When Y4AsS3 [I4/mmm] is calculated with DFT (r2SCAN) (remark: 100% if the elements aren't told apart), the percentage of total facet area from the dominant form in the equilibrium morphology is 66 %. We ran DFT (r2SCAN) on CrMnSb₂ [P3̄m1] (remark: 34% if the elements aren't told apart) and found that its percentage of total facet area from the dominant form in the equilibrium morphology is 26 %. When Ta₄Mo₃Ir [Pmmm] is calculated with DFT (r2SCAN) (remark: 63% if the elements aren't told apart), the percentage of total facet area from the dominant form in the equilibrium morphology is 37.9 %. We ran r²SCAN+rVV10 on La₄SnBi₂ [I4̄2d] (remark: 30% if the elements aren't told apart) and found that its percentage of total facet area from the dominant form in the equilibrium morphology is 18 %. We ran DFT (r2SCAN) on MgZr2N3 [C2/m] (remark: 100% if the elements aren't told apart) and found that its percentage of total facet area from the dominant form in the equilibrium morphology is 67 %. We ran DFT (r2SCAN) on La₄MgTi₃O₁₂ [P1̄] (remark: 58% if the elements aren't told apart) and found that its percentage of total facet area from the dominant form in the equilibrium morphology is 15 %. When ScZr₂NbC₄ [Cmmm] is calculated with DFT (r2SCAN) (remark: 100% if the elements aren't told apart), the percentage of total facet area from the dominant form in the equilibrium morphology is 67 %. We ran r²SCAN+rVV10 on TiTa₈ [I4/mmm] (remark: 56% if the elements aren't told apart) and found that its percentage of total facet area from the dominant form in the equilibrium morphology is 33 %. We ran DFT (r2SCAN) on Ta₅Mo₄ [I4/mmm] (remark: 68% if the elements aren't told apart) and found that its percentage of total facet area from the dominant form in the equilibrium morphology is 41 %. We ran r²SCAN+rVV10 on Th₅Ge₄As [I4/m] (remark: 100% if the elements aren't told apart) and found that its percentage of total facet area from the dominant form in the equilibrium morphology is 67 %. We ran r²SCAN+rVV10 on Hg4CdS5 [I-4m2] (remark: 51% if the elements aren't told apart) and found that its percentage of total facet area from the dominant form in the equilibrium morphology is 30 %. When In₂BiSb [I4̄2d] is calculated with r²SCAN+rVV10 (remark: 81% if the elements aren't told apart), the percentage of total facet area from the dominant form in the equilibrium morphology is 53 %.